Simulation summary

| crystal | theory | Zn Hirshfeld charge (first product) [e] | new Cl–H bond length in the second product [angstrom] | MBO(Cl–H) for the new bond in the second product | Hirshfeld partial charge q(Cl) in the second product [e] |
|---|---|---|---|---|---|
| abstraction reaction Zn(CH<sub>3</sub>)<sub>2</sub> + Cl → Zn(CH<sub>2</sub>)(CH<sub>3</sub>) + HCl in the gas phase | ωB97X-D3(BJ) | 0.46 | 1.28 | 0.99 | -0.13 |